Simulation summary

When a 2D sheet of Bi$_{2}$Te$_{3}$ (R$\bar{3}$m) (1-layer) is calculated with PBE+D4, the CBM depth below vacuum is 3.59 eV. In the lab, Bi2Te3 (R-3m) shows an electron affinity of 5.2 eV. We ran GGA-PBEsol on Sn$_{2}$Pb$_{4}$Se$_{4}$TeS (Amm2) and found that its volume per atom is 28.3 Å3/atom. When Sr2HfZrS6 (I4/m) is calculated with MACE-MPA-0 (machine-learned potential), the formation energy per atom is -1.75 eV/atom. When the point defect I$_{Te}$ (site 1 of 3) in Mo$_{4}$S$_{3}$Se$_{2}$Te$_{3}$ (Cm) (I doping level: 16.7%) is calculated with PBE+D3(BJ), the a is 26.54 Å, the unit-cell parameter b is 3.310 Å, the lattice parameter c is 5.679 Å, the avg. dopant–NN distance (3 neighbors) is 2.821 Å and the relative variation of the volume per atom is 0.134 %. When Al$_{2}$GaAs$_{2}$Sb (Cm) is calculated with GGA-PBE, the volume per atom is 25.7 Å3/atom. When a slab model of the (110) surface of Au (approximately 13 Å thick) is calculated with GGA-PBEsol, the density of states within about 0.2 eV of the Fermi energy is 0.288 states/eV per atom. When the (110) surface of LiAsSe2 (C2/m) (5.4 Å film) is calculated with r²SCAN (remark: doubtful: it includes the strain energy of another functional's geometry), the surface energy is 0.11 J m-2. When h-Al$_{2}$Ti(010) (12.2 Å thin film) is calculated with LDA (VWN), the density of states within about 0.2 eV of the Fermi energy is 0.489 states/eV per atom. We ran PET-OMat-S (machine-learned potential) on the point defect Al$_{As}$ (q = 0) (site 2 of 6) in AlGa$_{5}$As$_{6}$ (P3m1) (36 atoms per supercell, pure elements as reference) and found that its E$_{f}$ is 2.22 eV. When the point defect Te$_{P}$ (next to 3 Li and 6 Mg) in LiMgP (P$\bar{6}$2m) (Te doping level: 11.1%) is calculated with GGA-PBE, the a is 6.651 Å, the lattice parameter c is 3.911 Å, the avg. dopant–NN distance (9 neighbors) is 2.888 Å and the relative variation of the volume per atom is 4.667 %. When a (11-20)-oriented surface of NaBiF4 (sodium bismuth tetrafluoride) (R-3m) (thickness t = 4.1 Å) is calculated with PBEsol+D3(BJ), the surface energy is 0.55 J m-2. We ran GGA-PBEsol on the (001) surface of AlN (Fm-3m) (22.2 Å film) and found that its CBM depth below vacuum is 1.37 eV. Experiment gives AlN (P63mc) an electron affinity of 1.9 eV.